First-principles data

According to PBEsol+DMFT, GaFe2C in P6_3/mmc, hexagonal (remark: not the ground state) has a largest lasting magnetic moment of any d shell in the paramagnetic regime of 0.724 μB, a maximum instantaneous local moment of a d shell of 1.849 μB and a mass enhancement m*/m of 2.089.
According to PBEsol+DMFT, VMoCr2N4 in P-6m2, hexagonal has a largest lasting magnetic moment of any d shell in the paramagnetic regime of 0.605 μB, a maximum instantaneous local moment of a d shell of 1.978 μB and a mass enhancement m*/m of 1.647.
According to PBEsol+DMFT, GaMn3 in P6_3/mmc, hexagonal (P = 4 GPa) (remark: not the ground state) has a largest lasting magnetic moment of any d shell in the paramagnetic regime of 1.367 μB, a maximum instantaneous local moment of a d shell of 2.357 μB and a mass enhancement m*/m of 3.074.
At the PBEsol+DMFT level, AlVIr2 in Fm-3m, cubic shows a largest lasting magnetic moment of any d shell in the paramagnetic regime of 1.292 μB, a maximum instantaneous local moment of a d shell of 2.129 μB and a mass enhancement m*/m of 1.701.
According to PBEsol+DMFT, CoAuCl3 in Cmc2_1, orthorhombic (lattice parameters set to AgCoCl3 values) has a largest lasting magnetic moment of any d shell in the paramagnetic regime of 2.873 μB and a maximum instantaneous local moment of a d shell of 2.898 μB.
According to PBEsol+DMFT, WMoS4 in Amm2 has a largest lasting magnetic moment of any d shell in the paramagnetic regime of 0.000 μB and a maximum instantaneous local moment of a d shell of 1.720 μB.
At the PBEsol+DMFT level, In2Rh4HfSi in P4/mmm, tetragonal shows a largest lasting magnetic moment of any d shell in the paramagnetic regime of 0.057 μB, a maximum instantaneous local moment of a d shell of 1.178 μB and a mass enhancement m*/m of 1.073.
According to PBEsol+DMFT, Pt3PdSc4 in R-3m, rhombohedral has a largest lasting magnetic moment of any d shell in the paramagnetic regime of 0.017 μB, a maximum instantaneous local moment of a d shell of 0.727 μB and a mass enhancement m*/m of 1.002.